{"compound": "YZrLi2", "space_group": "Fm-3m", "method": "SevenNet-l3i5 (machine-learned potential)", "average volume per atom [Å³/atom]": 22}
{"compound": "Ga2GeTe4", "space_group": "C2/m", "method": "PBEsol", "average volume per atom [Å³/atom]": 28}